Calculated properties

CuCoMnO4 in Cmcm was studied in r²SCAN, where its magnetization M equals 0.14 μB per atom.
Within DFT-LDA, Pt2GeSi in Pmc21 (+2% biaxial strain in the (001) plane) is found to have a N(E) within ~0.2 eV of EF of 0.260 states/eV per atom.
Ti2SO in Imm2 ([100] axis strained uniaxially by +2%) was studied in GGA-PBEsol, where its d_max from O to its first coordination shell equals 2.224 Å and its avg. transverse strain εT equals -0.647 %.
Within GGA-PBEsol, WInO3 in Pm-3m ([001] axis strained uniaxially by +0.75%) is found to have a mass density of 9.225 g/cc, a mean nearest-neighbor separation of 2.145 Å, a shortest In nearest-neighbour distance of 2.796 Å, a d_max from In to its first coordination shell of 2.809 Å and an avg. transverse strain εT of -0.173 %.
Within MACE-MPA-0+D3(BJ) (machine-learned potential), SnZnSc2O6 in P-6m2 is found to have an atomic volume of 12.3 Å^3/atom.
Within GGA-PBE, HfZr2TiO8 in I-4 (remark: doubtful) is found to have a me* of 2.79 mₑ.
PbSi4C5 in I-4 was studied in PET-OMat-S (machine-learned potential), where its bulk modulus K equals 179 GPa.
Ba3CaCl8 in Pm-3m was studied in GGA-PBE, where its heat of formation equals -2.55 eV per atom.
Within rigid-ion Morse (force field), Ba2ZrTiO6 in P4/mmm (-1.5% uniaxial strain along [001]) is found to have a strain energy Es of 2.578 meV atom⁻¹ and an axial stress under uniaxial loading (tensile positive) of -4.061 GPa.
A two-dimensional crystal of GaInTe2 was studied in GGA-PBEsol (remark: doubtful), where its me* equals 0.12 mₑ.
Within GGA-PBEsol, AlGaIn2O6 in P-6m2 is found to have an elastic modulus C33 of 297.7 GPa, an elastic modulus C44 of 102.1 GPa, a Poisson's ratio (Voigt–Reuss–Hill average) of 0.311, an aggregate compressional wave velocity VP of 6.957 km s⁻¹, a transverse wave speed cT in a polycrystalline solid of 3.647 km s⁻¹ and a Debye characteristic temperature from elastic data of 542.2 K.
Within r²SCAN, Ga3SbS4 in I4/mmm ((001) biaxial strain, ε∥ = -4.5%, ε⊥ = 0) is found to have a mean nearest-neighbor separation of 2.589 Å, a shortest S nearest-neighbour distance of 2.581 Å and a d_max from S to its first coordination shell of 2.777 Å.